DFT results

Si2CN4 (space group Aea2), (010) biaxial strain, ε = -1.5% by hybrid DFT (HSE06) -> theoretical minimum direct band gap 5.824 eV, elastic strain energy 3.575 meV atom⁻¹, mean in-plane stress σ∥ (positive = tensile) -2.908 GPa
cadmium zirconium sulfide (CdZr3S) (space group Cmcm) by DFT (PBEsol) -> N(E) within ~0.2 eV of EF 0.904 states/eV per atom, VRH shear modulus G 35.46 GPa, modulus of elasticity (Hill average) 96.61 GPa, νH 0.362, longitudinal wave velocity of the polycrystalline aggregate 4.898 km s⁻¹, isotropic aggregate VS 2.277 km s⁻¹
Fe-Pt-Pd compound Fe5Pt4Pd (space group Pmmm) by PBEsol+DMFT -> largest local d moment surviving at long times in the paramagnet 2.651 μ_B, instantaneous d-shell moment (maximum over sites) 2.852 μ_B
lithium uranium oxide (Li2UO4) (space group Cmmm) by DFT (r2SCAN) -> softest optical mode frequency at q = 0 (negative if unstable) -110.4 cm-1, average ε∞ 3.618, zero-frequency electronic refractive index (directional average) 1.902
Ga5N2PAs2 (space group R3m), (0001) biaxial strain, ε = -1.6% by DFT (PBEsol) -> cell volume per atom 17.0 Å³ per atom
zinc selenide (ZnSe) (space group P63mc), -2.4% axial strain along [11-20] at fixed cross-section by Stillinger-Weber (force field) -> elastic strain energy 4.138 meV atom⁻¹, axial stress under uniaxial loading (tensile positive) -2.525 GPa
anatase (TiO2) by DFT (PBEsol) -> static relative permittivity 48.6; vs observed: static permittivity 31 (anatase, average over directions)
barium lanthanum titanium oxide (BaLaTi2O5) (space group P4/mmm) by DFT (r2SCAN) -> ΔHf -3.31 eV per atom
sodium lead cobalt hydride (NaPbCoH6) (space group F-43m) by hybrid DFT (HSE06) -> theoretical minimum direct band gap 3.025 eV
Li2HgBr4 (space group I-4) by r2SCAN+SOC -> theoretical VBM–CBM gap 2.77 eV
AlSeCl (space group Pmmn), at 2 gigapascals by HSE06+D3 (remark: doubtful: two programs disagree under rev-vdW-DF2) -> theoretical VBM–CBM gap 1.99 eV
potassium palladium hydride (K2PdH6) (space group Fm-3m) by WC -> cell volume per atom 14.7 Å³ per atom